DFT (r2SCAN) predicts that Ag2ZnGa2 (P-3m1) (remark: without LO-TO splitting) has a top zone-centre optical mode of 211 cm-1.

rVV10 predicts that In2N (R-3m, no. 166) (at the lattice parameters of Sc2N) (remark: without LO-TO splitting) has a top zone-centre optical mode of 301 cm-1.

SevenNet-0 (machine-learned potential) gives VNbMoP3 (R3, no. 146) (under biaxial strain of +1.6% in the (0001) plane, other dimensions fixed) (remark: without LO-TO splitting) a top zone-centre optical mode of 307 cm-1.

DFT (r2SCAN) gives Al2B6N5P3 (P3m1, no. 156) (remark: without LO-TO splitting) a top zone-centre optical mode of 1118 cm-1.